Formula, Symmetry, Case, Theory, Remark, Result, experiment
monoclinic Sc3HF2Br3I3, Cm, -, HSE06+D3(BJ), -, bulk modulus 37 GPa, -
monoclinic GdSiO, C2/m, -, r2SCANh, -, net magnetic moment 0.0 μB/atom, -
tetragonal TlTa2, I4/mmm, -, DFT-PBEsol, -, density of states within about 0.2 eV of the Fermi level 0.710 states/eV per atom; mean Fermi velocity 3.936 10⁵ m/s, -
orthorhombic ScInO3, Imma, with the lattice vectors of YScO3, GW (G0W0@r2SCAN), -, calculated smallest direct gap 2.429 eV, -
orthorhombic AgPdHf4, Cmmm, -, hybrid DFT (HSE06), -, density of states within about 0.2 eV of the Fermi level 0.417 states/eV per atom, -
orthorhombic As2Se3, Pnma, -, HSE06+D3(BJ), -, calculated band gap 1.0 eV, "As2Se3 (amorphous): optical gap 1.76 eV (298 K, Tauc gap)"
orthorhombic Ga4IrPdLa2, Amm2, -, HSE12+SOC, -, density of states within about 0.2 eV of the Fermi level 0.403 states/eV per atom, -
trigonal MgO, P3m1, -, DFT-PBEsol, -, static dielectric constant 6, "MgO (periclase, Fm-3m): static permittivity 9.7 (at 1 MHz)"
trigonal NbZrHfTe6, P3m1, (0001) in-plane biaxial strain of -0.8%, r2SCAN+rVV10, without LO-TO splitting, highest zone-center phonon frequency 242 cm-1, -
monoclinic VCsBr6, C2/m, -, vdW-DF-cx, -, calculated band gap 0.3 eV, -
Hf4Zr2TiCrN4, Imm2, -, DFT-PBEsol, -, volume 14 Å³/atom, -
tetragonal Al2SrS4, I422, with the lattice vectors of BaAl2S4, DFT (r2SCAN), -, lowest optical phonon at the zone centre (negative if imaginary) 50.95 cm⁻¹, -